DFT results

crystal & space group & functional & remark & theoretical band gap [eV] \\
\hline
rhombohedral KCe2FeO6 & R-3 & HSE06 & doubtful: the run may have ended in a false, metastable or unconverged electronic or spin state & 3.05 \\